Calculated properties

ordered ScSe$_{0.5}$S$_{0.5}$ (space group P6$_3$/mmc), neutral V$_{\mathrm{Se}}$, 32-atom cell, from the pure elements | r2SCAN meta-GGA | ΔE$_f$: 4.54 eV
CdHg$_3$Zn$_2$S$_6$ (space group P3m1), neutral S$_{\mathrm{Hg}}$ (site 3 of 3), 36-atom cell, from the pure elements | SOGGA (remark: doubtful: it includes the strain energy of another functional's geometry) | ΔE$_f$: 2.10 eV
SrMg$_2$ScAu$_4$ (space group R-3m), neutral Au$_{\mathrm{Mg}}$, 32-atom cell, from the pure elements | MACE-MPA-0 (machine-learned potential) | ΔE$_f$: 0.45 eV
Mn$_3$Co$_8$Si$_5$ (space group Pm-3m), neutral Co$_{\mathrm{Si}}$ (site 1 of 3), 32-atom cell, from the pure elements | DFT (PBEsol) | ΔE$_f$: 1.00 eV
ordered In$_{0.5}$Al$_{0.5}$P (space group Pmm2), neutral V$_{\mathrm{In}}$ (site 3 of 3), 24-atom cell, from the pure elements | MACE-MPA-0 (machine-learned potential) | ΔE$_f$: 3.96 eV
LaIrAl (space group Pnma), neutral V$_{\mathrm{Ir}}$, 24-atom cell, from the pure elements | PET-OMat-S (machine-learned potential) | ΔE$_f$: 2.11 eV
ordered Zr$_{1.5}$Ti$_{1.5}$TaSi$_4$ (space group Pm), neutral V$_{\mathrm{Ti}}$ (site 1 of 3), 32-atom cell, from the pure elements | DFT (PBEsol) | ΔE$_f$: 2.70 eV
Rh$_5$NiIn$_6$ (space group P2/m), neutral V$_{\mathrm{Rh}}$ (site 2 of 3), 24-atom cell, from the pure elements | r2SCAN meta-GGA | ΔE$_f$: 0.84 eV
Sc$_4$Pt$_2$AuAg (space group R-3m), neutral Pt$_{\mathrm{Au}}$, 32-atom cell, from the pure elements | DFT (PBEsol) | ΔE$_f$: -0.83 eV
Zr$_2$PdAu (space group P4/mmm), neutral V$_{\mathrm{Au}}$, 32-atom cell, from the pure elements | SevenNet-l3i5 (machine-learned potential) | ΔE$_f$: 2.03 eV
TiSi (space group Cmcm), neutral Si vacancy, 24-atom cell, Ti-rich | HSE06 hybrid DFT (remark: doubtful: it includes the strain energy of another functional's geometry) | ΔE$_f$: 1.30 eV
Ti2AlC (space group R-3m), neutral Ti-on-Al antisite, 28-atom cell, from the pure elements | r2SCAN meta-GGA | ΔE$_f$: 1.10 eV
MgZn$_5$S$_3$Se$_3$ (space group Cm), neutral V$_{\mathrm{S}}$ (next to 4 Zn), 36-atom cell, from the pure elements | DFT (PBEsol) | ΔE$_f$: 3.79 eV
Cs$_2$Li$_2$HfSe$_4$ (space group C222), neutral O$_{\mathrm{i}}$, 36-atom cell, from the pure elements | HSE06 hybrid DFT | ΔE$_f$: -1.18 eV
Cu$_2$ZnSiSe$_2$Te$_2$ (space group Fmm2), neutral Te$_{\mathrm{Si}}$, 32-atom cell, from the pure elements | PET-OMAD-S (machine-learned potential) | ΔE$_f$: 1.74 eV
CdHg$_2$Zn$_3$Se$_6$ (space group Pmm2), neutral V$_{\mathrm{Se}}$ (site 4 of 6), 24-atom cell, from the pure elements | DFT (PBEsol) | ΔE$_f$: 2.66 eV
Sn5HgSe6 (space group C2/m), neutral Sn vacancy (site 3 of 3), 36-atom cell, from the pure elements | GAM (remark: doubtful: it includes the strain energy of another functional's geometry) | ΔE$_f$: 0.16 eV
Pt$_3$Cu$_4$ (space group R3), neutral V$_{\mathrm{Cu}}$ (site 1 of 2), 28-atom cell, Pt-rich | HSE06 hybrid DFT (remark: doubtful: it includes the strain energy of another functional's geometry) | ΔE$_f$: 1.20 eV
YSc$_2$O$_4$ (space group Cmcm), neutral V$_{\mathrm{O}}$ (next to 4 Sc), 42-atom cell, from the pure elements | r2SCAN+D3(BJ)-ATM (remark: doubtful: it includes the strain energy of another functional's geometry) | ΔE$_f$: 6.77 eV
Th3Sb4 (space group I-43d), neutral Th vacancy, 28-atom cell, Sb-rich | r2SCAN meta-GGA (remark: doubtful) | ΔE$_f$: 1.89 eV
Zr$_4$InGe (space group P4/mcc), neutral V$_{\mathrm{Ge}}$, 24-atom cell, from the pure elements | r2SCAN meta-GGA | ΔE$_f$: 3.46 eV
In$_6$Al$_2$N$_5$P$_3$ (space group Cm), neutral V$_{\mathrm{P}}$ (site 2 of 3), 32-atom cell, from the pure elements | r2SCAN+SOC (remark: doubtful: it includes the strain energy of another functional's geometry) | ΔE$_f$: 1.43 eV
NiBiSe (space group P2$_1$3), neutral Se$_{\mathrm{Bi}}$, 24-atom cell, from the pure elements | PET-OMat-S (machine-learned potential) | ΔE$_f$: 0.15 eV
BaPd$_3$Ga$_4$ (space group P4/mmm), neutral V$_{\mathrm{Ba}}$, 32-atom cell, from the pure elements | optB88-vdW (remark: doubtful: it includes the strain energy of another functional's geometry) | ΔE$_f$: 3.79 eV
YRh$_2$Zn$_3$ (space group P6/mmm), neutral V$_{\mathrm{Rh}}$, 36-atom cell, from the pure elements | PET-OMAD-S (machine-learned potential) | ΔE$_f$: 1.63 eV
ordered Hf$_{0.5}$Zr$_{0.5}$Se$_{1.5}$Te$_{0.5}$ (space group C2/m), neutral V$_{\mathrm{Se}}$ (next to 2 Hf and 1 Zr), 36-atom cell, from the pure elements | r2SCAN+D3(BJ) | ΔE$_f$: 3.41 eV
HfZr$_4$TiN$_6$ (space group Pm), neutral V$_{\mathrm{N}}$ (next to 2 Hf, 1 Ti and 3 Zr), 24-atom cell, from the pure elements | r2SCAN meta-GGA | ΔE$_f$: 3.51 eV
Cu$_3$PS$_4$ (space group P-43m), neutral P$_{\mathrm{Cu}}$, 32-atom cell, from the pure elements | r2SCAN meta-GGA | ΔE$_f$: 2.07 eV
PtPd$_5$As (space group P4/mmm), neutral V$_{\mathrm{Pd}}$ (11-fold site), 28-atom cell, from the pure elements | HSE06 hybrid DFT (remark: doubtful: it includes the strain energy of another functional's geometry) | ΔE$_f$: 1.41 eV
Hf$_2$Zr$_2$NbS$_{10}$ (space group P-3m1), neutral S$_{\mathrm{Hf}}$, 45-atom cell, from the pure elements | optB88-vdW (remark: doubtful: it includes the strain energy of another functional's geometry) | ΔE$_f$: 6.72 eV
Pd$_8$Ge (space group I4/mmm), neutral Ge$_{\mathrm{Pd}}$ (next to 2 Ge and 10 Pd), 27-atom cell, Pd-rich | r2SCAN meta-GGA | ΔE$_f$: 0.21 eV
Zr$_2$PdSb$_3$ (space group P-4m2), neutral V$_{\mathrm{Pd}}$, 24-atom cell, from the pure elements | r2SCAN meta-GGA | ΔE$_f$: 1.06 eV